{"formula": "4H-SiC", "case": "nearest-neighbor Ga_{Si}–S_{C} pair, 4H polytype, charge 0, spin 1/2, on the hexagonal site of C and the hexagonal site of Si, about C1 symmetry, nucleus: C with 4 Si at 1.84 to 1.89 Å, 1.84 Å from the atom with the most spin", "xc": "DD-PBE0 on HSE06 geometries", "remark": "may not be the lowest state of this charge; the cell is far too small for this state; sensitive to the k-mesh; rough, as it's sensitive to the k-mesh", "isotropic ¹³C hyperfine coupling a [MHz]": 41.1, "axial ¹³C hyperfine coupling b (A∥ = a + 2b) [MHz]": -0.57}
{"formula": "cubic diamond (C)", "case": "nearest-neighbor Mg_{C}–Sn_{C} pair, charge +1, spin 1/2, about Cs symmetry, nucleus: C with 3 C at 1.49 to 1.61 Å, 1 Mg at 1.87 Å and 1 Sn at 2.31 Å, 3.11 Å from the atom with the most spin, mean of 2 alike", "xc": "PBEsol on HSE06 geometries", "isotropic ¹³C hyperfine coupling a [MHz]": 27.2, "axial ¹³C hyperfine coupling b (A∥ = a + 2b) [MHz]": 14.2, "net spin on the atom (in its Voronoi cell) [electrons]": 0.116}
{"formula": "beta-Si3N4", "case": "nearest-neighbor C_{Si}–Ge_{Si} pair, charge +1, spin 1/2, about C1 symmetry, nucleus: C with 3 N at 1.38 to 1.40 Å, part of the defect, 2.55 Å from the atom with the most spin", "xc": "PBEsol on HSE06 geometries", "isotropic ¹³C hyperfine coupling a [MHz]": 0.07, "axial ¹³C hyperfine coupling b (A∥ = a + 2b) [MHz]": 0.62, "net spin on the atom (in its Voronoi cell) [electrons]": -0.002}
{"formula": "monoclinic HfO2", "sg": "P21/c", "case": "C on O's site next to La on Hf's site, charge +2, spin 1/2, on the O site with 3 Hf at a mean 2.08 Å, about C1 symmetry, nucleus: C with 2 O at 1.40 to 1.42 Å and 2 Hf at 2.37 to 2.47 Å, part of the defect and with the most spin", "xc": "DD-PBE0 on HSE06 geometries", "isotropic ¹³C hyperfine coupling a [MHz]": 99.9, "axial ¹³C hyperfine coupling b (A∥ = a + 2b) [MHz]": 67.1, "net spin on the atom (in its Voronoi cell) [electrons]": 0.620}